Computed values

Task: estimate the DFT (r2SCAN) result for a Ga atom (with a share of the trapped electrons; neighbours O at 1.84, 1.87 and 1.93 Å; nearest metal Ga at 2.37 Å; 5.21 Å from the defect) at an O vacancy holding one H (charge -1; as H on metal; the missing O was bonded to 1 Ga and 3 Zn; nearest metals Ga at 1.8 Å, Zn at 1.9 Å, Zn at 2.2 Å, Zn at 2.6 Å and Zn at 3.3 Å) in a-In–Ga–Zn–O with cation ratio In:Ga:Zn = 1:3:6 (remark: not checked against measurements; a learned potential made the glass; metals trap two of the electrons, and in HSE06 such forms are almost never as stable as charge +1; without the cell's charged background, about 0.2 eV higher per unit of positive charge; with the core hole its sign may differ).
Answer: initial-state chemical shift of the Ga 1s binding energy from its mean in the defect-free film -0.19 eV and defect-induced initial-state shift in the Ga 1s binding energy of the same atom -0.22 eV

Q: What does DFT (r2SCAN) give for a Ga atom (with a share of the trapped electrons; neighbours O at 1.88, 1.96 and 2.02 Å; nearest metal Ga at 2.51 Å; 1.89 Å from the defect) at an O vacancy (charge 0; the missing O was bonded to 3 Ga; nearest metals Ga at 1.2 Å, Ga at 1.9 Å, Ga at 2.5 Å, Ga at 3.3 Å and Ga at 3.4 Å) in amorphous Ga2O3 (remark: not checked against measurements; a learned potential made the glass; includes a lasting rearrangement of the glass; with the core hole its sign may differ)?
A: The initial-state chemical shift of the Ga 1s binding energy from its mean in the defect-free film is 0.49 eV and the defect-induced initial-state shift in the Ga 1s binding energy of the same atom is 0.10 eV.

Q: What does DFT (r2SCAN) give for a Ga atom (bonded to 4 O; 3.59 Å from the defect) at an O vacancy (charge 0; the missing O was bonded to 3 In and 1 Zn; nearest metals In at 1.9 Å, In at 2.0 Å, In at 2.4 Å, Zn at 2.7 Å and Ga at 3.6 Å) in a-In–Ga–Zn–O with cation ratio In:Ga:Zn = 4:1:1 (remark: not checked against measurements; a learned potential made the glass; it may ionize in a larger cell; with the core hole its sign may differ)?
A: The initial-state chemical shift of the Ga 1s binding energy from its mean in the defect-free film is -0.30 eV and the defect-induced initial-state shift in the Ga 1s binding energy of the same atom is 0.01 eV.

Task: estimate the DFT (r2SCAN) result for a Ga atom (neighbours O at 1.81, 1.87 and 1.87 Å; H at 1.61 Å; nearest metal Zn at 3.03 Å; 1.61 Å from the defect) at an O vacancy holding one H (charge -1; as H on metal; the missing O was bonded to 2 Ga and 1 Zn; nearest metals Zn at 1.7 Å, Ga at 1.7 Å, Ga at 2.9 Å, Ga at 3.5 Å and In at 3.8 Å) in amorphous InGaZnO4 with a low mass density of 4.75 g cm⁻³ (remark: not checked against measurements; a learned potential made the glass; metals trap two of the electrons, and in HSE06 such forms are almost never as stable as charge +1; without the cell's charged background, about 0.2 eV higher per unit of positive charge; with the core hole its sign may differ).
Answer: initial-state chemical shift of the Ga 1s binding energy from its mean in the defect-free film -0.04 eV and defect-induced initial-state shift in the Ga 1s binding energy of the same atom 0.32 eV

Q: What does DFT (r2SCAN) give for a Ga atom (bonded to 5 O; 3.05 Å from the defect) at an O vacancy holding two H (charge +2; as one H on metal and a hydroxyl; the missing O was bonded to 1 In and 3 Ga; nearest metals Ga at 1.9 Å, Ga at 2.2 Å, Ga at 2.3 Å, In at 2.5 Å and Ga at 3.6 Å) in amorphous In-Ga oxide (In:Ga = 1:5) (remark: not checked against measurements; a learned potential made the glass; without the cell's charged background, about 0.2 eV higher per unit of positive charge; with the core hole its sign may differ)?
A: The initial-state chemical shift of the Ga 1s binding energy from its mean in the defect-free film is 0.26 eV and the defect-induced initial-state shift in the Ga 1s binding energy of the same atom is 0.05 eV.

Q: What does DFT (r2SCAN) give for a Ga atom (bonded to 4 O; to 5 O without the defect; 2.75 Å from the defect) at interstitial H (charge -1; as a hydroxyl; nearest metals Ga at 2.3 Å, Zn at 2.4 Å, Ga at 2.7 Å, Ga at 2.8 Å and Zn at 2.9 Å) in a-GaZnO (Ga:Zn = 1:2) (remark: not checked against measurements; a learned potential made the glass; metals trap two of the electrons, and in HSE06 such forms are almost never as stable as charge +1; without the cell's charged background, about 0.2 eV higher per unit of positive charge; with the core hole its sign may differ)?
A: The initial-state chemical shift of the Ga 1s binding energy from its mean in the defect-free film is 0.25 eV and the defect-induced initial-state shift in the Ga 1s binding energy of the same atom is 0.10 eV.

Q: What does DFT (r2SCAN) give for a Ga atom (bonded to 4 O; 3.02 Å from the defect) at interstitial H (charge -1; as H on metal; nearest metals Ga at 1.5 Å, Zn at 2.6 Å, Ga at 3.0 Å, Ga at 3.0 Å and Ga at 3.1 Å) in a-In–Ga–Zn–O with cation ratio In:Ga:Zn = 1:3:2 (remark: not checked against measurements; a learned potential made the glass; usually not the lowest form at this charge; without the cell's charged background, about 0.2 eV higher per unit of positive charge; with the core hole its sign may differ)?
A: The initial-state chemical shift of the Ga 1s binding energy from its mean in the defect-free film is -0.41 eV and the defect-induced initial-state shift in the Ga 1s binding energy of the same atom is -0.16 eV.

Q: What does DFT (r2SCAN) give for a Ga atom (bonded to 4 O; 3.81 Å from the defect) at interstitial H (charge -1; as a hydroxyl; nearest metals Ga at 2.6 Å, Zn at 2.7 Å, Ga at 3.1 Å, Ga at 3.2 Å and Ga at 3.3 Å) in a-GaZnO (Ga:Zn = 5:1) (remark: not checked against measurements; a learned potential made the glass; metals trap two of the electrons, and in HSE06 such forms are almost never as stable as charge +1; includes a lasting rearrangement of the glass; without the cell's charged background, about 0.2 eV higher per unit of positive charge; with the core hole its sign may differ)?
A: The initial-state chemical shift of the Ga 1s binding energy from its mean in the defect-free film is 0.11 eV and the defect-induced initial-state shift in the Ga 1s binding energy of the same atom is -0.03 eV.